Simulation summary

Crystal	Case	Theory	Remark	(-2/-3) charge transition level above the VBM of In₀.₅Ga₀.₅As [eV]
As vacancy near the interface of Al₂O₃ on cation-terminated In₀.₅Ga₀.₅As(001)	in In₀.₅Ga₀.₅As, 7.9 Å from Al₂O₃/In₀.₅Ga₀.₅As interface 2, lower cation-terminated In₀.₅Ga₀.₅As(001) face, site coordinated by 2 Ga and 2 In	TASK	one site in one model; one charge is only metastable; the defect moves or rebonds away from this site; includes a wider rearrangement of the stack; not converged with the cell's size; the same calculation in HSE06 missed its lab check	0.98